LaNi4In (F-43m) / MACE-MPA-0 (machine-learned potential) (remark: without LO-TO splitting) / top optical phonon: 230 cm-1